DFT results

formula	symmetry	system	functional	remark	surface energy per unit area [J/m²]
Y6BSe3S2	C2/m	(010) surface, 17.6 Å film	PBEsol	-	1.00
Nb2O3	C2/c	(001) surface, 9.2 Å film	r2SCAN	-	1.90
tetragonal scandium nickel aluminum nitride (ScNiAlN)	P4/nmm, #129	(100)-oriented surface, film thickness 8.3 Å	r2SCAN	-	1.68
TiPdP	Pnma	(001) surface, 10.9 Å film	r2SCAN	doubtful: it includes the strain energy of another functional's geometry	1.69
Ta5Mo4Co	P4/mmm	(110) surface, 6.8 Å film	r2SCAN	-	2.80
tetragonal intermetallic TiPd$_2$Zn$_3$	P4mm, #99	(110)-oriented surface, film thickness 9.0 Å	LDA	doubtful: it includes the strain energy of another functional's geometry	1.78
tetragonal intermetallic VRh$_2$Ga	I4/mmm, #139	(100)-oriented surface, film thickness 3.9 Å	MACE-MPA-0 (machine-learned potential)	-	1.88
tetragonal niobium cobalt arsenide (Nb$_4$CoAs)	P4/mcc, #124	(101)-oriented surface, film thickness 5.9 Å	SevenNet-l3i5 (machine-learned potential)	-	1.61
tetragonal intermetallic YSc$_2$Al	P4mm, #99	(110)-oriented surface, film thickness 4.7 Å	PBEsol	-	1.19
rhombohedral AlCOY	R$\bar{3}$m, #166	(11$\bar{2}$0)-oriented surface, film thickness 6.9 Å	PBEsol	-	1.82
rhombohedral lanthanum cobalt silicide (La$_2$CoSi)	R3m, #160	(11$\bar{2}$0)-oriented surface, film thickness 4.0 Å	SevenNet-l3i5 (machine-learned potential)	-	0.97
tetragonal uranium dibismuthide	P4/nmm, #129	(100)-oriented surface, film thickness 4.4 Å	LDA	not the ground state; doubtful: it includes the strain energy of another functional's geometry	1.00